{"compound": "rhombohedral NaCd4As3 (sodium cadmium arsenide)", "space_group": "R-3m, rhombohedral", "system": "(11-20) slab, 4.4 Å thick film", "method": "DFT-r2SCAN", "mean distance to the nearest neighbour [Å]": 2.680, "distance between the film's outermost nuclei [Å]": 2.925, "shortest distance between two atoms [Å]": 2.589}
{"compound": "tetragonal Ca2CuFeO3Se", "space_group": "P4/nmm, tetragonal", "system": "(100) slab, 9.5 Å thick film", "method": "DFT-PBEsol", "calculated band gap [eV]": 0.00}